Calculated properties

low-density amorphous InGaZnO4 (5.53 g/cm³), O atom (bonded to 2 In and 1 Ga; 3.18 Å from the defect) at interstitial H (charge +1; as a hydroxyl; nearest metals Ga at 2.4 Å, Ga at 2.5 Å, In at 2.7 Å, Ga at 2.8 Å and In at 3.5 Å)
functional: LAK on r²SCAN geometries
remark: such values missed their lab check; a learned potential made the glass
oxygen-17 quadrupolar coupling C_Q: 4.12 MHz